Calculated properties

compound  symmetry  functional  calculated smallest direct gap [eV]
tetragonal Ti2CO2  I-4m2, No. 119  hybrid DFT (HSE06)  1.797